DFT results

r2SCAN predicts that InSc3S6 in No. 141 has an E_f of -1.83 eV/atom.
In the lab, Li5Ga4 (P-3m1) shows a density of 3.8 g/cm³ (trigonal, X-ray diffraction). r²SCAN+rVV10 gives Li5Ga4 in P-3m1 a theoretical density of 3.96 g/cm^3, an energy above the lowest-energy combination of other phases of -4 meV/atom, an atomisation energy per atom of 2.61 eV/atom and a density of states at the Fermi energy of 0.13 per eV per atom.
r2SCAN gives Mg2Pb in Pnma a magnetization M of 0.00 μB per atom.
r2SCAN predicts that the (131) surface plane of NbHfB3 in No. 63 has a work function of 4.19 eV.